DFT results

formula	symmetry	theory	remark	mixing energy relative to HgZnSSe and HgMnSSe in the Cm structure [meV/atom]
Hg2MnZnS2Se2	Cm	optB88-vdW	not the ground state; doubtful: it includes the strain energy of another functional's geometry	-8.751